Calculated properties

DyCu4Zn2 (312) (I4/mmm) was studied in r²SCAN, where its work function equals 3.75 eV. Within r2SCAN+rVV10, the (0001) surface of BiGeTe3 (R-3) is found to have a surface energy of 0.14 J/m2. Within r2SCAN's bands fitted to HSE06's (with spin-orbit coupling), Te2O5 (P21) is found to have a band gap of the bands used, in HSE06 with spin-orbit coupling of 3.16 eV. TlYP2Se6 (P21) was studied in r²SCAN, where its density equals 5.12 g/cm³, its energy above competing phases equals -32 meV/atom and its cohesive energy equals 3.58 eV/atom.